DFT results

wurtzite-stannite Cu2CdSiSe4, holes; HSE06 + SOC; Seebeck coefficient at 900 K (doping 1e+18 per cm³): 683 μV/K; Seebeck coefficient at 900 K (doping 1e+19 per cm³): 486 μV/K; Seebeck coefficient at 900 K (doping 1e+20 per cm³): 297 μV/K; Seebeck coefficient at 900 K (doping 1e+21 per cm³): 143 μV/K
ordered ZnTe0.8S0.2 [Imm2], holes; HSE06 + SOC; Seebeck coefficient at 900 K (doping 1e+18 per cm³): 573 μV/K; Seebeck coefficient at 900 K (doping 1e+19 per cm³): 376 μV/K; Seebeck coefficient at 900 K (doping 1e+20 per cm³): 187 μV/K; Seebeck coefficient at 900 K (doping 1e+21 per cm³): 74 μV/K
ordered Ba0.75Sr0.25Si2O2N2 [P1], holes; HSE06 + SOC; Seebeck coefficient at 900 K (doping 1e+18 per cm³): 736 μV/K; Seebeck coefficient at 900 K (doping 1e+19 per cm³): 538 μV/K; Seebeck coefficient at 900 K (doping 1e+20 per cm³): 342 μV/K; Seebeck coefficient at 900 K (doping 1e+21 per cm³): 163 μV/K
NaInS2 [R-3m], holes; HSE06 + SOC; Seebeck coefficient at 900 K (doping 1e+18 per cm³): 822 μV/K; Seebeck coefficient at 900 K (doping 1e+19 per cm³): 624 μV/K; Seebeck coefficient at 900 K (doping 1e+20 per cm³): 426 μV/K; Seebeck coefficient at 900 K (doping 1e+21 per cm³): 232 μV/K
BaZnTe2O7 [Ama2], electrons; r2SCAN + SOC; Seebeck coefficient at 900 K (doping 1e+18 per cm³): -691 μV/K; Seebeck coefficient at 900 K (doping 1e+19 per cm³): -493 μV/K; Seebeck coefficient at 900 K (doping 1e+20 per cm³): -294 μV/K; Seebeck coefficient at 900 K (doping 1e+21 per cm³): -92 μV/K
YBi2InO6 [P21/c], holes; HSE06 + SOC; Seebeck coefficient at 900 K (doping 1e+18 per cm³): 817 μV/K; Seebeck coefficient at 900 K (doping 1e+19 per cm³): 619 μV/K; Seebeck coefficient at 900 K (doping 1e+20 per cm³): 420 μV/K; Seebeck coefficient at 900 K (doping 1e+21 per cm³): 219 μV/K
BaAg2SiTe3Se [P1], electrons; r2SCAN + SOC (remark: The undoped crystal's own electrons and holes change the coefficient by 10 μV/K or more up to 10¹⁸ per cm³ at 300 K, up to 10¹⁹ at 600 K and up to 10¹⁹ at 900 K, and the second set's often at heavier doping and lower temperature too. Those values, of which some even have their sign reversed, hang on the gap, and on giving electrons and holes the same relaxation time. r2SCAN usually makes a gap too narrow. HSE06 gives these bands a gap of 0.55 eV); Seebeck coefficient at 900 K (doping 1e+18 per cm³): 8 μV/K; Seebeck coefficient at 900 K (doping 1e+19 per cm³): -117 μV/K; Seebeck coefficient at 900 K (doping 1e+20 per cm³): -157 μV/K
BaCaZnTe3 [Cmcm], electrons; r2SCAN + SOC; Seebeck coefficient at 900 K (doping 1e+18 per cm³): -550 μV/K; Seebeck coefficient at 900 K (doping 1e+19 per cm³): -354 μV/K; Seebeck coefficient at 900 K (doping 1e+20 per cm³): -177 μV/K
LaCuMg2S4 [Cmcm], holes; HSE06 + SOC; Seebeck coefficient at 900 K (doping 1e+18 per cm³): 694 μV/K; Seebeck coefficient at 900 K (doping 1e+19 per cm³): 496 μV/K; Seebeck coefficient at 900 K (doping 1e+20 per cm³): 301 μV/K; Seebeck coefficient at 900 K (doping 1e+21 per cm³): 133 μV/K
B20 PtAl [P213], holes; r2SCAN + SOC (remark: The undoped crystal's own electrons and holes change the coefficient by 10 μV/K or more up to 10²¹ per cm³ at 300 K, up to 10²¹ at 600 K and up to 10²¹ at 900 K, and the second set's often at heavier doping and lower temperature too. Those values hang on the overlap, and on giving electrons and holes the same relaxation time. HSE06 gives these bands no gap); Seebeck coefficient at 900 K (doping 1e+18 per cm³): 40 μV/K; Seebeck coefficient at 900 K (doping 1e+19 per cm³): 40 μV/K; Seebeck coefficient at 900 K (doping 1e+20 per cm³): 42 μV/K; Seebeck coefficient at 900 K (doping 1e+21 per cm³): 52 μV/K
RbClO4 [Pnma], holes; HSE06 + SOC (remark: The holes are so heavy that they may hop rather than move in bands, which the calculation assumes); Seebeck coefficient at 900 K (doping 1e+18 per cm³): 932 μV/K; Seebeck coefficient at 900 K (doping 1e+19 per cm³): 734 μV/K; Seebeck coefficient at 900 K (doping 1e+20 per cm³): 535 μV/K; Seebeck coefficient at 900 K (doping 1e+21 per cm³): 337 μV/K
MgGeF6 [Fm-3m], holes; r2SCAN + SOC; Seebeck coefficient at 900 K (doping 1e+18 per cm³): 894 μV/K; Seebeck coefficient at 900 K (doping 1e+19 per cm³): 696 μV/K; Seebeck coefficient at 900 K (doping 1e+20 per cm³): 498 μV/K; Seebeck coefficient at 900 K (doping 1e+21 per cm³): 298 μV/K
NaBaIrH6 [F-43m], electrons; HSE06 + SOC; Seebeck coefficient at 900 K (doping 1e+18 per cm³): -683 μV/K; Seebeck coefficient at 900 K (doping 1e+19 per cm³): -485 μV/K; Seebeck coefficient at 900 K (doping 1e+20 per cm³): -289 μV/K; Seebeck coefficient at 900 K (doping 1e+21 per cm³): -117 μV/K
TiSnO4 [I41md], electrons; HSE06 + SOC; Seebeck coefficient at 900 K (doping 1e+18 per cm³): -657 μV/K; Seebeck coefficient at 900 K (doping 1e+19 per cm³): -459 μV/K; Seebeck coefficient at 900 K (doping 1e+20 per cm³): -266 μV/K; Seebeck coefficient at 900 K (doping 1e+21 per cm³): -108 μV/K
CaZn2Sb2 [P-3m1], holes; r2SCAN + SOC (remark: The undoped crystal's own electrons and holes change the coefficient by 10 μV/K or more up to 10¹⁹ per cm³ at 300 K, up to 10¹⁹ at 600 K and up to 10²⁰ at 900 K, and the second set's often at heavier doping and lower temperature too. Those values, of which some even have their sign reversed, hang on the overlap, and on giving electrons and holes the same relaxation time. r2SCAN can close a real gap. HSE06 gives these bands a gap of 0.27 eV); Seebeck coefficient at 900 K (doping 1e+18 per cm³): -81 μV/K; Seebeck coefficient at 900 K (doping 1e+19 per cm³): -58 μV/K; Seebeck coefficient at 900 K (doping 1e+20 per cm³): 93 μV/K
BaAl2Si2 [Pnma], electrons; r2SCAN + SOC (remark: The undoped crystal's own electrons and holes change the coefficient by 10 μV/K or more up to 10²⁰ per cm³ at 300 K, up to 10²⁰ at 600 K and up to 10²⁰ at 900 K, and the second set's often at heavier doping and lower temperature too. Those values, of which some even have their sign reversed, hang on the overlap, and on giving electrons and holes the same relaxation time. r2SCAN can close a real gap. HSE06 gives these bands no gap); Seebeck coefficient at 900 K (doping 1e+18 per cm³): -14 μV/K; Seebeck coefficient at 900 K (doping 1e+19 per cm³): -16 μV/K; Seebeck coefficient at 900 K (doping 1e+20 per cm³): -31 μV/K; Seebeck coefficient at 900 K (doping 1e+21 per cm³): -49 μV/K
AuSeO3 [P-1], holes; r2SCAN + SOC (remark: The undoped crystal's own electrons and holes change the coefficient by 10 μV/K or more up to 10¹⁸ per cm³ at 900 K, and the second set's often at heavier doping and lower temperature too. Those values hang on the gap, and on giving electrons and holes the same relaxation time. r2SCAN usually makes a gap too narrow. HSE06 gives these bands a gap of 2.17 eV); Seebeck coefficient at 900 K (doping 1e+18 per cm³): 442 μV/K; Seebeck coefficient at 900 K (doping 1e+19 per cm³): 588 μV/K; Seebeck coefficient at 900 K (doping 1e+20 per cm³): 396 μV/K; Seebeck coefficient at 900 K (doping 1e+21 per cm³): 195 μV/K
YCuPb [P63mc], electrons; HSE06 + SOC; Seebeck coefficient at 900 K (doping 1e+18 per cm³): -34 μV/K; Seebeck coefficient at 900 K (doping 1e+19 per cm³): -34 μV/K; Seebeck coefficient at 900 K (doping 1e+20 per cm³): -36 μV/K; Seebeck coefficient at 900 K (doping 1e+21 per cm³): -39 μV/K
ordered MgSnAs0.5P1.5 [C2], electrons; r2SCAN + SOC; Seebeck coefficient at 900 K (doping 1e+18 per cm³): -578 μV/K; Seebeck coefficient at 900 K (doping 1e+19 per cm³): -392 μV/K; Seebeck coefficient at 900 K (doping 1e+20 per cm³): -260 μV/K; Seebeck coefficient at 900 K (doping 1e+21 per cm³): -152 μV/K
HfTi2O6 [C2/m], holes; HSE06 + SOC; Seebeck coefficient at 900 K (doping 1e+18 per cm³): 874 μV/K; Seebeck coefficient at 900 K (doping 1e+19 per cm³): 676 μV/K; Seebeck coefficient at 900 K (doping 1e+20 per cm³): 478 μV/K; Seebeck coefficient at 900 K (doping 1e+21 per cm³): 284 μV/K
WMoS4 [Amm2], holes; r2SCAN + SOC (remark: The undoped crystal's own electrons and holes change the coefficient by 10 μV/K or more up to 10¹⁸ per cm³ at 900 K, and the second set's often at heavier doping and lower temperature too. Those values hang on the gap, and on giving electrons and holes the same relaxation time. r2SCAN usually makes a gap too narrow. HSE06 gives these bands a gap of 1.49 eV); Seebeck coefficient at 900 K (doping 1e+18 per cm³): 554 μV/K; Seebeck coefficient at 900 K (doping 1e+19 per cm³): 406 μV/K; Seebeck coefficient at 900 K (doping 1e+20 per cm³): 217 μV/K; Seebeck coefficient at 900 K (doping 1e+21 per cm³): 84 μV/K
GaAs [P42/mnm], holes; HSE06 + SOC; Seebeck coefficient at 900 K (doping 1e+18 per cm³): 604 μV/K; Seebeck coefficient at 900 K (doping 1e+19 per cm³): 408 μV/K; Seebeck coefficient at 900 K (doping 1e+20 per cm³): 225 μV/K; Seebeck coefficient at 900 K (doping 1e+21 per cm³): 98 μV/K
Cd(BH4)2 [P42nm], holes; r2SCAN + SOC; Seebeck coefficient at 900 K (doping 1e+18 per cm³): 836 μV/K; Seebeck coefficient at 900 K (doping 1e+19 per cm³): 638 μV/K; Seebeck coefficient at 900 K (doping 1e+20 per cm³): 440 μV/K; Seebeck coefficient at 900 K (doping 1e+21 per cm³): 245 μV/K
ordered Mg0.5Hg0.5S [P-4m2], holes; HSE06 + SOC; Seebeck coefficient at 900 K (doping 1e+18 per cm³): 756 μV/K; Seebeck coefficient at 900 K (doping 1e+19 per cm³): 558 μV/K; Seebeck coefficient at 900 K (doping 1e+20 per cm³): 363 μV/K; Seebeck coefficient at 900 K (doping 1e+21 per cm³): 186 μV/K